DFT results

r2SCAN-L run on intermetallic Nb2Cr3Al [R-3m, #166], neutral niobium-on-chromium antisite (NbCr), 24 atoms per supercell finished: density of states within about 0.4 eV of the Fermi level = 0.656 states/eV per atom
DFT (PBEsol) run on intermetallic CoAgAl5 [Cm, #8] finished: density of states within about 0.4 eV of the Fermi level = 0.445 states/eV per atom, spin polarisation near the Fermi level = -12.64 %, largest spin moment on one atom = 0.554 μB
HSE06 hybrid DFT run on intermetallic ZrIrGa2 [Cmcm, #63], (010) face, d_slab = 9.7 Å finished: computed band gap = 0.00 eV
HSEsol run on aluminum niobium oxide AlNbO4 [C2/c, #15], (010) face, d_slab = 10.1 Å finished: computed smallest direct gap = 4.532 eV